First-principles data

crystal	symmetry	method	result
Fe2 Ge1 Si1 Y1	I4mm	r2SCAN meta-GGA	Curie point temperature 1080 K; mean-field transition temperature TMF 1660 K; ΘCW 1660 K; width of the magnon spectrum 693 meV
K2 Ni1 O4 Pb1	C2	r2SCAN+U	Curie point temperature 9.0 K; mean-field transition temperature TMF 11 K; ΘCW 11 K; width of the magnon spectrum 4.9 meV; spin-wave stiffness 15 meV Å²; exchange constant A 0.10 pJ/m